CrP2 (C2/m), (100) surface, 17.6 Å film
functional: DFT (LDA)
remark: doubtful: it includes the strain energy of another functional's geometry
surface energy γ: 1.81 J/m²

3C-gallium phosphide, Se-for-Ga substitution, 6.25% Se doping
functional: hybrid DFT (HSE06)
calculated E_gap (HOMO-LUMO): 0.639 eV
total magnetization of the cell: 1 Bohr magnetons
highest spin moment of any atom: 0.321 Bohr magnetons

Bi₂Pd (Fm3̄m, cubic)
functional: DFT (LDA)
density of electronic states g(E) within roughly 0.4 eV on either side of the Fermi level: 0.369 states/eV per atom

Ti₃Nb₃C₂N₄ (Pm, monoclinic), neutral N vacancy (next to 5 Nb and 1 Ti), 24-atom simulation cell, with respect to the elemental phases
functional: DFT (r2SCAN)
remark: doubtful: it includes the strain energy of another functional's geometry
ΔE_f: 2.05 eV

Ag₃NbSe₂Te₂ (Cmm2, orthorhombic), Pb-for-Ag substitution (site 2 of 2), 1 out of 12
functional: r2SCAN+rVV10
remark: doubtful: it includes the strain energy of another functional's geometry
ΔE_sub: 0.94 eV

PuNTe (P4/nmm, tetragonal)
functional: rVV10
unit-cell parameter a: 3.976 Å
lattice constant c: 7.751 Å

Mg₃BN₃ (magnesium boron nitride) (P6₃/m, hexagonal)
functional: DFT (r2SCAN)
electron effective mass m*: 0.33 m_0

AgCd₂GaS₂Se₂ (Pm, monoclinic), Zn-for-Ga substitution, 1 out of 4
functional: r2SCAN+SOC
remark: doubtful: it includes the strain energy of another functional's geometry
ΔE_sub: -0.19 eV

Zr2SnS6 (P-3m1), Te substituting for S (site 3 of 3), 1 in 24
functional: DFT (LDA)
calculated max. energy gap near E_F: 0.338 eV
calculated E_gap (HOMO-LUMO): 0.338 eV

ScPt4Al3 (R-3m), neutral Sc vacancy, 32-atom cell, from the pure elements
functional: hybrid DFT (HSE06)
remark: doubtful: it includes the strain energy of another functional's geometry
ΔE_f: 4.17 eV

In₂Ga₃PAs₄ (Cm, monoclinic), neutral In vacancy, 30-atom simulation cell, with respect to the elemental phases
functional: DFT (r2SCAN)
ΔE_f: 3.83 eV

Ti₃ZnN (Cmcm, orthorhombic), P-for-N substitution, 1 out of 6
functional: PET-MAD-S 1.6 (machine-learned potential)
ΔE_sub: 2.73 eV

La4MnOS6 (P63mc), neutral S vacancy (5-fold site), 24-atom cell
functional: DFT (r2SCAN)
remark: not the ground state; doubtful: a label or description may not fit the structure that was computed
mean outward displacement of first-shell atoms from the defect site: 0.090 Å

SrCu₂Se₂ (112̄0) surface (P3̄m1, trigonal), thickness t = 8.2 Å
functional: DFT (r2SCAN)
electron affinity χ: 2.48 eV

Ba₃Zn₂P₄ (C2/m, monoclinic), Ga-for-Zn substitution, 1 out of 8
functional: hybrid DFT (HSE06)
remark: doubtful: it includes the strain energy of another functional's geometry
ΔE_sub: 0.37 eV

AgZn₂GaO₄ (100) surface (I4̄2m, tetragonal), thickness t = 4.8 Å
functional: HISS
remark: doubtful: it includes the strain energy of another functional's geometry
surface energy γ: 1.30 J/m²